First-principles data

Pb3TiO5 (space group I4/mcm)
functional: PBEsol
lattice constant a: 6.911 Å
lattice constant c: 11.53 Å
density: 9.041 g/cm³
mean distance to the nearest neighbour: 2.127 Å

ErCo3Si2 (space group Imma)
functional: PBE
energy of formation: -0.73 eV/atom

YbZn2Sb2 (space group P-3m1), keeping the YbMg2Sb2 lattice
functional: PET-OMat-S (machine-learned potential)
remark: doubtful: it relaxed to a cell whose proportions differ from the given one's by over 8%
shear modulus (Hill average): 12.20 GPa
Young's modulus (Hill average): 33.00 GPa
elastic constant C11: 56.59 GPa
elastic constant C12: 44.57 GPa
elastic constant C13: 18.38 GPa
elastic constant C33: 61.83 GPa

Hg4SSe2Te (space group Pm)
functional: Stillinger-Weber (force field)
lowest optical phonon at the zone centre (negative if imaginary): 43.11 cm⁻¹